Computed values

1. γ-tungstic oxide, neutral O-site vacancy (site 6 of 6), supercell of 32 atoms: DFT-PBE maximum displacement of a host atom from its unrelaxed position 0.254 Å
2. elemental silver (space group #166), (10-11) surface plane, film thickness 4.9 Å: DFT-r2SCAN average nearest-neighbor distance 2.824 Å, distance between the top and bottom atomic planes of the slab 3.145 Å, shortest interatomic distance 2.822 Å
3. Ta<sub>3</sub>TiSi<sub>8</sub> (space group #21), neutral Ta-site vacancy (10-fold site), supercell of 24 atoms: DFT-r2SCAN DOS near E<sub>F</sub> (about ±0.4 eV) 0.258 states/eV per atom
4. Ga3SbAs2 (space group P3m1), (11-20) surface, 4.2 Å film: DFT-PBE calculated smallest valence-to-conduction band gap at the same k-point 1.546 eV
5. AlRe3 (space group Fm-3m): DFT-PBE ΔE<sub>f</sub> -0.01 eV/atom
6. SnSi3C2Ge2 (space group P3m1), neutral Ge-on-Sn antisite, 32-atom cell: DFT-PBE (remark: doubtful) DOS near E<sub>F</sub> (about ±0.4 eV) 0.118 states/eV per atom
7. PtPdSe2S2 (space group P21/c), neutral Pt-on-Pd antisite, 24-atom cell: DFT (LDA) (remark: doubtful: the k-points may have missed a band edge, or a crossing of bands) calculated max. energy gap near E<sub>F</sub> 0.417 eV, calculated HOMO-LUMO energy gap ΔE<sub>HL</sub> 0.417 eV
8. indium(III) antimonide: r²SCAN+rVV10 (remark: doubtful: it includes the strain energy of another functional's geometry) ΔE<sub>f</sub> -0.20 eV/atom; vs measured: formation enthalpy = -30.5 kJ/mol (298.15 K)